Simulation summary

PBEsol on HSE06 geometries run on h-BN in P6₃/mmc, defect pair of Al substituting for B and antisite B on the N sublattice, at the measured lattice, charge +3, spin 1/2, about Cs symmetry, nucleus: B with 3 N at 1.42 to 1.51 Å, 2.55 Å from the atom with the most spin, mean of 2 alike finished: isotropic hyperfine parameter a for ¹¹B = 15.2 MHz, b(¹¹B) (A∥ = a + 2b) = 1.64 MHz, ¹¹B quadrupolar coupling constant CQ = 3.38 MHz, atomic spin population (Voronoi partitioning) = 0.013 electrons